Simulation summary

PBEsol run on Lu2Co2Cl (P63/mmc) finished: density = 8.81 g/cm³, energy above competing phases = 40 meV/atom, states at Fermi level = 0.86 per eV per atom